SnRh2P (Pmmn); DFT-r2SCAN; worst-axis ρ0λ: 20.5 ×10⁻¹⁶ Ω m²
Pd4EuLaP4 (P4/mmm); DFT-r2SCAN; worst-axis ρ0λ: 18.6 ×10⁻¹⁶ Ω m²
Sc3Zn11 (Immm); DFT-r2SCAN; worst-axis ρ0λ: 19.3 ×10⁻¹⁶ Ω m²
PtRhRu (Pmmn); DFT-r2SCAN; worst-axis ρ0λ: 7.52 ×10⁻¹⁶ Ω m²
Al2ZnAg3 (Imma); DFT-r2SCAN; worst-axis ρ0λ: 14.5 ×10⁻¹⁶ Ω m²
Cu2Au6Al (Fmmm); DFT-r2SCAN; worst-axis ρ0λ: 11.6 ×10⁻¹⁶ Ω m²
Ca3YPd8 (R3m); DFT-r2SCAN; worst-axis ρ0λ: 16.5 ×10⁻¹⁶ Ω m²
Ag12ZnAl6 (R-3); DFT-r2SCAN; worst-axis ρ0λ: 16.5 ×10⁻¹⁶ Ω m²
Pt4Zr3Si4 (Immm); DFT-r2SCAN; worst-axis ρ0λ: 87.3 ×10⁻¹⁶ Ω m²
Ba3In4Sn4 (Immm); DFT-r2SCAN; worst-axis ρ0λ: 48.2 ×10⁻¹⁶ Ω m²
Sr4AuSb2 (R-3m); r2SCAN+rVV10; worst-axis ρ0λ: 40.2 ×10⁻¹⁶ Ω m²
Nb2VZn (P4/mmm); DFT-r2SCAN; worst-axis ρ0λ: 11.8 ×10⁻¹⁶ Ω m²
HfFe4Zn8 (I4/mmm); DFT-r2SCAN; worst-axis ρ0λ: 17.1 ×10⁻¹⁶ Ω m²
Y3CaS4 (Pmmm); DFT-r2SCAN; worst-axis ρ0λ: 34.9 ×10⁻¹⁶ Ω m²
InAu6Li (P-6m2); DFT-r2SCAN; worst-axis ρ0λ: 13.0 ×10⁻¹⁶ Ω m²
Cu2NiCa (R3m); DFT-r2SCAN; worst-axis ρ0λ: 22.4 ×10⁻¹⁶ Ω m²